1. SiC in F-43m, B on Si's site at the Si core of the 30° Shockley partial, Burgers vector 1/6⟨112⟩, line along ⟨110⟩, glide plane (111), core structure: glide set, with its core atoms paired along the line, one defect per 12.3 Å of line: r2SCAN (remark: not checked against measurements) core-site defect level (+1/0) above bulk E_v 1.45 eV, core-site defect level (0/-1) above bulk E_v 1.58 eV, (+1/0) transition level above the bulk valence band maximum for the defect in bulk material 0.01 eV, (0/-1) transition level above the bulk valence band maximum for the defect in bulk material 0.13 eV
2. amorphous InGaZnO4 surface at a coverage of 6.9 OH per nm², surface Zn atom (bonded to 3 O, and to C of the adsorbate; 0.7 Å below the adsorbate-free surface's top heavy atom) beside intact adsorbed Pt(MeCp)Me3, adsorbate coverage of 0.86 per nm²: r2SCAN ΔSCF on r2SCAN+rVV10 geometries (remark: its lab check passed, but had no case like this; one small patch, and a learned potential made the glass; the surface is metastable, as it has a lower form; partly dissociated, with a bond stretched by over 18%; a bond of the surface opens) Zn 2p3/2 binding energy shift relative to the substrate peak 0.54 eV, Zn 2p3/2 CLS in the initial-state approximation, relative to the substrate peak 0.62 eV, Zn 2p3/2 core-level shift from the substrate line (final-state part only) -0.08 eV
3. Mo substituting for Si at the coincidence interface of Si-terminated CoSi2(111) with Ta-terminated WC-type TaN(0001), one solute atom per 0.86 nm², matched at 7:12 surface cells, rotated by 10.9°, TaN strained by -2.2% and -2.2%: RPBE (remark: not checked against measurements; an idealized interface, with no sites tried inside the TaN; may depend strongly on the coverage; the solute relaxes over 1 Å off that site) minimum segregation energy over all sites, relative to a substitutional site in bulk CoSi2 (negative if bound) -0.58 eV
4. wurtzite Al0.67Sc0.33N(0001) film sandwiched between two Pt(111) electrodes under short-circuit boundary conditions, film 8 cation layers thick, zigzag-chain ordering of the rarer cation, fcc Pt coherently strained to the film, abrupt monodomain model, full Ga substitution of the outermost cation plane at the top interface, P pointing toward the bottom interface: RPBE on r2SCAN+rVV10 geometries (remark: not checked against measurements) out-of-plane electric field in the film (negative when opposite to the polarization) 3.2 MV/cm
5. SiH3Cl adsorbed on Si-terminated NbSi2(10-12) precovered with 6.5 Br per nm², supercell area of 1.53 nm²: r2SCAN+rVV10//rev-vdW-DF2 (remark: the same calculation in rev-vdW-DF2 missed its lab check on clean surfaces; the surface itself rearranges) adsorbate binding energy (negative = attractive) -0.31 eV
6. migration of molybdenum in the plane of the coincidence interface between Rh(111) and the N-terminated (111) face of TiN, commensurate 16:13 interface supercell, rotated 13.9°, TiN strained -0.4%/-0.4%: PBEsol (remark: the same calculation in r2SCAN missed its lab check; an idealized interface) ΔE_seg (reference: most stable solute site in bulk Rh, negative = segregation favored) -0.72 eV
7. amorphous In-Ga oxide (In:Ga = 1:1), O atom (neighbours Ga at 1.87 Å (which has 4 O), Ga at 1.92 Å (5 O), Ga at 2.01 Å (5 O)), defect-free, quenched sample 7: r2SCAN (remark: not checked against measurements; a learned potential made the glass) initial-state O 1s binding energy relative to the average for oxygen in the defect-free film 0.34 eV
8. c-diindium trioxide, Ge incorporated on the In sublattice adjacent to Zn incorporated on the In sublattice, charge +1, spin 1/2, on the In site with 6 O at a mean 2.18 Å and the In site with 6 O at a mean 2.19 Å, about C1 symmetry, nucleus: Ge with 6 O at 1.89 to 1.98 Å, part of the defect, 5.23 Å from the atom with the most spin: PBEsol on HSE06 geometries (remark: a lower, rearranged state exists; the isotropic part lacks core polarization) ⁷³Ge Fermi contact hyperfine interaction 0.75 MHz, ⁷³Ge anisotropic hf coupling A_aniso (A∥ = A_iso + 2A_aniso) -0.02 MHz